DFT results

Task: estimate the PET-OMat-S (machine-learned potential) result for tetragonal Sc3Ni2Zn [P4/mmm, no. 123] (+1.2% biaxial strain in the (100) plane).
Answer: volume per atom 17.0 Å^3/atom

Task: estimate the PBEsol result for cubic TiGa3N4 [Pm-3m, no. 221].
Answer: volume per atom 9.6 Å^3/atom